DFT results

ZnMoO4 (C2/c)
functional: hybrid DFT (HSE06)
lowest photon energy hν with α ≥ 10 μm⁻¹: 4.395 eV
power reflection coefficient at 589 nm: 17.54 %
589 nm refractive index: 2.441
extinction coefficient κ (λ = 589 nm): 0.000
193 nm refractive index: 1.916
extinction coefficient κ (λ = 193 nm): 1.643

wurtzite-stannite Ag2HgGeS4
functional: hybrid DFT (HSE06)
lowest photon energy hν with α ≥ 10 μm⁻¹: 3.068 eV
power reflection coefficient at 589 nm: 19.73 %
589 nm refractive index: 2.585
extinction coefficient κ (λ = 589 nm): 0.174
193 nm refractive index: 2.379
extinction coefficient κ (λ = 193 nm): 1.226

SrMgCuF8 (Cm, No. 8)
functional: DFT (PBEsol)
lowest photon energy hν with α ≥ 10 μm⁻¹: 0.938 eV
589 nm refractive index: 1.111
193 nm refractive index: 1.317
extinction coefficient κ (λ = 193 nm): 0.000

rhombohedral perovskite BiAlO3, substitutional As impurity at the Al site (As_Al), 1 in 8
functional: DFT (PBEsol)
lowest photon energy hν with α ≥ 10 μm⁻¹: 3.436 eV
power reflection coefficient at 589 nm: 22.27 %
589 nm refractive index: 2.787
extinction coefficient κ (λ = 589 nm): 0.009
193 nm refractive index: 2.077
extinction coefficient κ (λ = 193 nm): 1.847

Ti2Pt2AlSb (I-42d, No. 122)
functional: hybrid DFT (HSE06)
lowest photon energy hν with α ≥ 10 μm⁻¹: 2.104 eV
power reflection coefficient at 589 nm: 46.67 %
589 nm refractive index: 5.269
extinction coefficient κ (λ = 589 nm): 0.467
193 nm refractive index: 2.437
extinction coefficient κ (λ = 193 nm): 2.637

Fe2Si3Ge5As3P5 (P1, No. 1)
functional: DFT (PBEsol)
lowest photon energy hν with α ≥ 10 μm⁻¹: 1.538 eV
power reflection coefficient at 589 nm: 51.49 %
589 nm refractive index: 5.567
extinction coefficient κ (λ = 589 nm): 1.667
193 nm refractive index: 1.124
extinction coefficient κ (λ = 193 nm): 2.914

YGe2TaO8 (I-4m2, No. 119), substitutional S impurity at the O site (S_O) (site 1 of 2), 3.12% S
functional: DFT (PBEsol)
lowest photon energy hν with α ≥ 10 μm⁻¹: 3.930 eV
power reflection coefficient at 589 nm: 15.61 %
589 nm refractive index: 2.306
extinction coefficient κ (λ = 589 nm): 0.000
193 nm refractive index: 2.326
extinction coefficient κ (λ = 193 nm): 1.053

ordered MgTe0.5Se0.5 (P4/mmm, No. 123)
functional: DFT (PBEsol)
lowest photon energy hν with α ≥ 10 μm⁻¹: 2.902 eV
power reflection coefficient at 589 nm: 28.34 %
589 nm refractive index: 3.276
extinction coefficient κ (λ = 589 nm): 0.019
193 nm refractive index: 1.750
extinction coefficient κ (λ = 193 nm): 2.781

GaInSbAs (P1, No. 1)
functional: TASK
lowest photon energy hν with α ≥ 10 μm⁻¹: 1.969 eV
power reflection coefficient at 589 nm: 33.84 %
589 nm refractive index: 3.685
extinction coefficient κ (λ = 589 nm): 0.574
193 nm refractive index: 1.386
extinction coefficient κ (λ = 193 nm): 2.435

AgLiCdSiS4 (I-4, No. 82)
functional: DFT (r2SCAN)
lowest photon energy hν with α ≥ 10 μm⁻¹: 3.528 eV
power reflection coefficient at 589 nm: 17.92 %
589 nm refractive index: 2.468
extinction coefficient κ (λ = 589 nm): 0.000
193 nm refractive index: 2.289
extinction coefficient κ (λ = 193 nm): 1.401

YScS3 (Cmcm, No. 63)
functional: DFT (PBEsol)
lowest photon energy hν with α ≥ 10 μm⁻¹: 2.312 eV
power reflection coefficient at 589 nm: 31.33 %
589 nm refractive index: 3.513
extinction coefficient κ (λ = 589 nm): 0.313
193 nm refractive index: 1.872
extinction coefficient κ (λ = 193 nm): 2.125

Zn2CdS2Se (Cmc21)
functional: DFT (PBEsol)
lowest photon energy hν with α ≥ 10 μm⁻¹: 3.189 eV
power reflection coefficient at 589 nm: 22.60 %
589 nm refractive index: 2.789
extinction coefficient κ (λ = 589 nm): 0.236
193 nm refractive index: 2.362
extinction coefficient κ (λ = 193 nm): 2.049

Ca9TeSe2C9 (P-62m, No. 189)
functional: DD-RSH-CAM
lowest photon energy hν with α ≥ 10 μm⁻¹: 3.171 eV
power reflection coefficient at 589 nm: 17.68 %
589 nm refractive index: 2.451
extinction coefficient κ (λ = 589 nm): 0.000
193 nm refractive index: 2.321
extinction coefficient κ (λ = 193 nm): 1.116

CoCuCr2O8 (C2/m, No. 12)
functional: DFT (r2SCAN)
lowest photon energy hν with α ≥ 10 μm⁻¹: 0.700 eV
power reflection coefficient at 589 nm: 31.23 %
589 nm refractive index: 2.808
extinction coefficient κ (λ = 589 nm): 1.353
193 nm refractive index: 1.693
extinction coefficient κ (λ = 193 nm): 1.502

Ca2AgAu3Si2S8 (P2, No. 3)
functional: hybrid DFT (HSE06)
lowest photon energy hν with α ≥ 10 μm⁻¹: 3.515 eV
power reflection coefficient at 589 nm: 18.96 %
589 nm refractive index: 2.542
extinction coefficient κ (λ = 589 nm): 0.003
193 nm refractive index: 2.354
extinction coefficient κ (λ = 193 nm): 1.437

CdO (Pm-3n, No. 223), neutral vacancy on the O sublattice (V_O), 24-atom cell
functional: TASK
lowest photon energy hν with α ≥ 10 μm⁻¹: 2.126 eV
power reflection coefficient at 589 nm: 21.47 %
589 nm refractive index: 2.658
extinction coefficient κ (λ = 589 nm): 0.397
193 nm refractive index: 1.440
extinction coefficient κ (λ = 193 nm): 0.377